a slab model of the orthorhombic Pca21 HfO₂ (010) surface (free-standing, 8 cation layers) (c-axis polarization, substitution of 2 F for one O on both sides of the slab (2 per side, cell area 26 Å²)) was studied in r2SCAN+rVV10 (remark: not checked against measurements), where its in-plane surface stress τ in the direction of the 5.04 Å cell vector (positive in tension) equals 1.06 N/m, its surface stress component perpendicular to the 5.04 Å axis (positive in tension) equals 2.33 N/m and its shear surface stress along the 5.04 Å cell edge (absolute value) equals 0.01 N/m.
a slab model of the orthorhombic Pca21 Hf₀.₅Zr₀.₅O₂ (001) surface (free-standing, 6 cation layers) (polar axis: c, ordering: alternate Hf and Zr planes, cell area: 26 Å², adsorbed per face: 1 H₂O/cell, positive-to-negative face transfer: 1 H⁺/cell) was studied in r2SCAN+rVV10 (remark: not checked against measurements), where its in-plane surface stress τ in the direction of the 5.04 Å cell vector (positive in tension) equals 0.89 N/m, its surface stress component perpendicular to the 5.04 Å axis (positive in tension) equals -0.48 N/m and its shear surface stress along the 5.04 Å cell edge (absolute value) equals 2.24 N/m.